First-principles data

Calculations on tetragonal CdHgMn2S4 in #121 with DFT-r2SCAN yield a maximum local spin moment of 4.410 Bohr magnetons.